Ti4NbN5 (R-3m) | DFT-PBE | DOS within ~0.4 eV of EF 0.441 states/eV per atom
HfTaNbC3 (Imm2), neutral Nb vacancy, 30-atom cell | DFT-PBEsol | DOS within ~0.4 eV of EF 0.260 states/eV per atom